## magnesium hafnium titanium oxide Mg2HfTiO6 (No. 146)
SevenNet-0+D3(BJ) (machine-learned potential) results
elastic constant C44: 75.18 GPa
highest zone-centre vibration of the computed cell: 751.4 cm⁻¹
Poisson's ratio (Hill average): 0.302
longitudinal speed of sound in a polycrystal: 6.895 km/s
transverse speed of sound in a polycrystal: 3.671 km/s
elastic Debye temperature: 551.9 K

## indium nickel oxide InNiO3 (No. 161)
DFT-PBEsol results
elastic constant C44: 65.73 GPa
largest spin moment on one atom: 0.601 μB
Poisson's ratio (Hill average): 0.331
longitudinal speed of sound in a polycrystal: 6.120 km/s
transverse speed of sound in a polycrystal: 3.076 km/s
elastic Debye temperature: 471.1 K